DFT results

DFT-LDA gives Zn2TeSe (P-4m2) (remark: doubtful: it includes the strain energy of another functional's geometry) an energy relative to the composition-weighted average of ZnTe and ZnSe in their F4̄3m forms of 23.66 meV atom⁻¹.